We ran HSE06-D3(BJ)//r2SCAN+rVV10 on the reaction O-Mn(C5H5)* + NH3 → O-Mn(NH2)* + CpH (co-reactant's ligand exchange; following O-H* + MnCp2 → O-Mn(C5H5)* + CpH; the grafted Mn is bonded to one O and one OH of the surface) on α-cristobalite SiO$_{2}$(101) with 4.9 Q3 silanols (single Si-OH) per nm² (cell cross-section 1.63 nm² parallel to the surface) (remark: not checked against measurements; the reference surface isn't in its lowest form) and found that its adsorption energy before reaction (negative if bound) is -0.98 eV, its reaction energy (from the separated reactants to the separated products) is 0.51 eV, its reaction energy (from the separated reactants to the adsorbed products, before desorption) is -0.12 eV and its desorption energy of the gaseous product is 0.63 eV.
When the etch step (*Ge)2(*GeBr)GeBr + H2O(g) → (*Ge)2(*GeBr)Ge(OH) + HBr(g) (H2O replacing Br) on Ge(100)-(2×1), with one Br on each dimer atom (1.28 nm² cell) is calculated with r2SCAN+rVV10 (remark: not checked against measurements), the adsorption energy before reaction (negative if bound) is -0.52 eV, the reaction energy (from the separated reactants to the separated products) is 0.70 eV, the reaction energy (from the separated reactants to the adsorbed products, before desorption) is 0.41 eV and the desorption energy of the gaseous product is 0.28 eV.
When the reaction Al-N-H* + Si2Cl6 → Al-N-Si(SiCl3)Cl2* + HCl (next cycle's ligand exchange; following N-H* + AlMe3 → N-AlMe2* + CH4 and then N-AlMe2* + NH3 → N-AlMe(NH2)* + CH4 and then N-AlMe(NH2)* + NH3 → N-Al(NH2)2* + CH4; the grafted Al is bonded to one N and two NH2 of the surface; SiCl3 = trichlorosilyl) on β-phase Si$_{3}$N$_{4}$(0001) at coverages of 6.0 NH$_{2}$ nm⁻² and 6.0 NH nm⁻² (calculated in a cell of 1.50 square nanometers) is calculated with rev-vdW-DF2//r2SCAN+rVV10 (remark: not checked against measurements), the adsorption energy before reaction (negative if bound) is -1.66 eV, the reaction energy (from the separated reactants to the separated products) is -0.43 eV, the reaction energy (from the separated reactants to the separated products, at the best site found) is -0.87 eV, the reaction energy (from the separated reactants to the adsorbed products, before desorption) is -1.34 eV and the desorption energy of the gaseous product is 0.91 eV.